ScAgZnAl (space group F4̄3m), +3% equibiaxial strain in (001) | r2SCAN meta-GGA (remark: without LO-TO splitting) | highest zone-center phonon frequency 257 cm-1
Rb₂AuI (space group P4/mmm) | DFT (PBEsol) (remark: without LO-TO splitting) | highest zone-center phonon frequency 92 cm-1
TaRuNiCu (space group I4̄m2) | MACE-MPA-0 (machine-learned potential) (remark: without LO-TO splitting) | highest zone-center phonon frequency 216 cm-1
In₂Te (space group R3̄m), pressure: 2 GPa | MACE-MPA-0 (machine-learned potential) (remark: without LO-TO splitting) | highest zone-center phonon frequency 119 cm-1
In₃Ga₂AlAs₆ (space group C222) | PET-OMAD-S (machine-learned potential) (remark: without LO-TO splitting) | highest zone-center phonon frequency 331 cm-1
B₆Si (space group R3̄m) | HSE06 hybrid DFT (remark: without LO-TO splitting) | highest zone-center phonon frequency 1015 cm-1
NbTi2SiC4 (space group P3m1) | DFT (PBEsol) (remark: without LO-TO splitting) | highest zone-center phonon frequency 747 cm-1
NbW₃TiC₅ (space group P3m1) | PET-OMat-S (machine-learned potential) (remark: without LO-TO splitting) | highest zone-center phonon frequency 725 cm-1